Simulation summary

| compound | symmetry | functional | result |
|---|---|---|---|
| In3Mg3Y2 | Pmmm | r2SCAN | interband ε2 at 3 eV 11; interband ε2 at 5 eV 6.9 |
| SnAu12Ag3 | P4/mmm | r2SCAN | interband ε2 at 0.5 eV 101; interband ε2 at 0.75 eV 41; interband ε2 at 1 eV 19; interband ε2 at 1.25 eV 12; interband ε2 at 1.5 eV 9.0; interband ε2 at 2 eV 5.1 |